First-principles data

freestanding (101)-oriented nonpolar Pbcn HfO2 thin film with a thickness of 8 cation layers, pristine surface, indexed using lattice parameters 4.9, 5.7 and 5.2 Å | r2SCAN+rVV10 (remark: not checked against measurements; the k-mesh can miss a band edge) | EA (bulk band edge, mean of both faces) 1.83 eV
free-standing Hf0.5Zr0.5O2 slab (parent phase: polar orthorhombic Pca21, orientation: (101), cation layers: 10), polar axis: c, ordering: alternate Hf and Zr planes, adsorbates: none | r2SCAN+rVV10 (remark: not checked against measurements; the k-mesh can miss a band edge) | bulk-based EA of the positively polarized surface 0.75 eV | electron affinity from the bulk CBM at the negative polar surface 3.51 eV
freestanding ZrO2 membrane with (100) faces and 6 cation layers, derived from the monoclinic P21/c polymorph, with 1 adsorbed HF per face in a 28 Å² surface unit cell | one-shot HSE06 on r2SCAN+rVV10 orbitals and geometries (remark: not checked against measurements; sensitive to the arrangement of H; the k-mesh can miss a band edge) | EA (bulk band edge, mean of both faces) 3.65 eV